First-principles data

| crystal | symmetry | case | experiment | theory | EA [eV] |
|---|---|---|---|---|---|
| zincblende AlP | F-43m | (110) surface plane, 17.5 Å slab | - | DFT (PBE) | 4.52 |
| Sn2GeSi | R3m | (11-20) surface plane, 6.4-Å-thick slab passivated with hydrogen | - | DFT (PBEsol) | 3.52 |
| CdI2-type MgI2 | - | 2D slab, 1-layer | - | DFT-LDA | 2.90 |
| rocksalt AlN | - | (110) surface plane, 7.2 Å slab | AlN (phase not stated): electron affinity = 1.9 eV (clean surface, approximate) | PBE+D4 | 3.88 |
| Ga4TeSe3 | Cm | 2D slab, 2 monolayers | - | PBE0@PBE | 3.25 |
| InScN2 | P3m1 | (11-20) surface plane, 3.5 Å slab | - | AM05 | 2.46 |
| MgZnSe2 | P63mc | (10-10) surface plane, 3.6 Å slab | - | DFT-LDA | 3.84 |
| InAlAsSb | R3m | (11-20) surface plane, 6.5 Å slab | - | DFT (PBEsol) | 4.85 |